DFT results

bare Mo(110) slab, C atom (in C5H13O2Si; bonded to 2 H and 2 C) of reacted Si(nPr)(OMe)3 (split into C5H13O2Si (on Mo) and CH3O (on Mo)), coverage 0.65 per nm² / r²SCAN+rVV10 (remark: other products may be lower) / internuclear distance of the carbon-hydrogen bond: 1.10 Å / lower end of the C–C bond-length range: 1.52 Å / largest bonded C–C distance: 1.53 Å / z − z(top heavy atom of the adsorbate-free surface): 3.5 Å
silicon-doped R3m InGaZnO₄ with a dopant concentration of 1.4×10²¹ cm⁻³ (11.1% of the zinc sites), crystal with Ga and Zn in separate layers, periodic array of neutral dopants, at the undoped r2SCAN lattice, no spin-orbit coupling / TASK on r²SCAN geometries (remark: the same calculation in HSE06 missed its lab check) / BM shift (undoped host, RBA, same electron density n): 1.798 eV / optical effective mass of the undoped host in the rigid-band approximation at the same electron concentration: 0.639 mₑ / unscreened intraband plasma energy ħω_p of the dopant-free host with the Fermi level rigidly shifted to the same electron density: 2.43 eV